Compound; Space group; Functional; Imaginary part of the interband dielectric function averaged over 800–2500 nm; Volume-normalized absorption cross-section of a small spherical particle in water, averaged over λ = 700–1350 nm [μm² per μm³]; Volume-normalized absorption cross-section of a small spherical particle in water, averaged over λ = 400–700 nm [μm² per μm³]
Ni4SiB; Pnma; r²SCAN; 27.4; 6.6; 16.2